First-principles data

GeSc$_{2}$S$_{2}$Te$_{2}$ (I$\bar{4}$m2) was studied in GGA-PBEsol, where its ΔE$_{f}$ equals -0.99 eV atom⁻¹. Within GGA-PBE, GeSi3C6 (Cm) is found to have a ΔE$_{f}$ of 0.51 eV atom⁻¹.